Computed values

With DFT (PBEsol), we obtain for In3NAs2 (space group I-4m2) a bulk modulus B of 72 GPa.
Calculations on tantalum phosphide (space group No. 187) with PET-OMAD-S (machine-learned potential) yield a heat of formation of -1.01 eV/atom.
With DFT-LDA, we obtain for Cd4Te3Se (space group P-43m) (+3.6% shear strain between [001] and [110]) a hole conductivity effective mass (directional harmonic mean) of 0.117 mₑ.
With SevenNet-0 (machine-learned potential), we obtain for YGaAl4N6 (space group P3m1) a heat of formation of -1.17 eV/atom.
Calculations on PtPdSi (space group I-4m2) with DFT (PBE) yield an electronic density of states near the Fermi level (within about 0.2 eV) of 0.444 states/eV per atom and an avg. Fermi velocity v_F of 6.707 10⁵ m/s.
With r2SCAN+rVV10, we obtain for ordered PbS0.25Se0.75 (space group No. 25) (started as Pm) a calculated density of 8.013 g cm⁻³, an average nearest-neighbor distance of 3.002 angstrom, an a-axis length of 4.309 angstrom, a lattice parameter b of 12.22 angstrom, a unit-cell parameter c of 4.319 angstrom and a minimum Pb–neighbor distance d_min of 2.943 angstrom.
With DFT (PBEsol), we obtain for Li2NbBiO6 (space group No. 146) (R3 order with 40% unlike pairs) a mean atomic volume of 11.9 Å³ per atom.
Calculations on FeCoNi2 (space group No. 8) with DFT (PBE) yield an electronic density of states near the Fermi level (within about 0.2 eV) of 0.823 states/eV per atom, an avg. Fermi velocity v_F of 3.124 10⁵ m/s, a spin polarization P close to the Fermi level of -62.91 % and a max. atomic spin moment m_s of 2.685 Bohr magnetons.
Calculations on AlScTa2O8 (space group No. 3) with DFT (PBE) (remark: doubtful: it includes the strain energy of another functional's geometry) yield a heat of formation of -3.06 eV/atom.
Calculations on VNbO4 (space group No. 119) with DFT (PBE) (remark: doubtful: it includes the strain energy of another functional's geometry) yield a heat of formation of -2.49 eV/atom.
Calculations on titanium orthosilicate (space group No. 65) with AM05 yield a hole conductivity effective mass (directional harmonic mean) of 1.844 mₑ.
With rev-vdW-DF2, we obtain for SnHfO3 (space group No. 148) (-1.5% biaxial strain in the (0001) plane) an effective mass of electrons of 0.97 mₑ.
With r2SCAN meta-GGA, we obtain for NbMoN2 (space group No. 164) (+2% biaxial strain in the (0001) plane) a strain component in the direction normal to (0001) of -0.985 %.
With PET-MAD-S 1.6 (machine-learned potential), we obtain for Ba2HfZrO6 (space group P4/mmm) a mean atomic volume of 14.7 Å³ per atom.
Calculations on monoclinic WO3 (space group P21/c) (-2% biaxial strain in the (001) plane) with DFT (PBEsol) (remark: doubtful) yield an effective mass of electrons of 0.41 mₑ. Experiment gives unstrained WO3 (P21/c) an electron mass of 0.9 m_e (298 K, approximate value).
With DFT (PBEsol), we obtain for CaCO3 (space group Pnma) (-0.8% biaxial strain in the (001) plane) (remark: doubtful: the differences between the cells may be largely numerical noise or rounding) an effective mass of electrons of 1.31 mₑ.
Calculations on PdNi5Al6 (space group C2/m) (+1.5% biaxial strain in the (010) plane, other dimensions held) with DFT-LDA yield an electronic density of states near the Fermi level (within about 0.4 eV) of 0.416 states/eV per atom.
With DFT (PBE), we obtain for B2 cobalt aluminide (space group No. 221) (-2% biaxial strain in the (001) plane) an electronic density of states near the Fermi level (within about 0.2 eV) of 0.438 states/eV per atom, an avg. Fermi velocity v_F of 2.930 10⁵ m/s, an E_strain of 9.037 meV per atom and an average in-plane stress (σ_xx + σ_yy)/2 (tensile > 0) of -5.743 GPa.
Calculations on HfTiNb2Si8 (space group No. 44) with DFT (PBE) yield an electronic density of states near the Fermi level (within about 0.4 eV) of 0.403 states/eV per atom.
With DFT-LDA, we obtain for hcp Cu (space group P63/mmc) (remark: without LO-TO splitting) a top zone-centre optical mode of 273 cm-1.
With DFT-LDA, we obtain for YAlN2 (space group No. 187) a Voigt–Reuss–Hill shear modulus of 56.12 GPa, a modulus of elasticity (Hill average) of 150.9 GPa, a second-order elastic constant C11 of 214.0 GPa, a second-order elastic constant C12 of 181.1 GPa and a second-order elastic constant C13 of 87.05 GPa.
With rev-vdW-DF2, we obtain for ordered Sn0.5Ge0.5O (space group No. 31) a hole conductivity effective mass (directional harmonic mean) of 0.647 mₑ.
Calculations on L12 Pt3Mn with DFT (PBE) yield an electronic density of states near the Fermi level (within about 0.2 eV) of 0.811 states/eV per atom, a spin polarization P close to the Fermi level of 21.62 % and a max. atomic spin moment m_s of 3.807 Bohr magnetons. In experiments on it, the ordered moment is 3.6 μB (for Mn).
Calculations on Ga2Al3P4As (space group No. 44) with MACE-MPA-0 (machine-learned potential) yield a heat of formation of -0.52 eV/atom.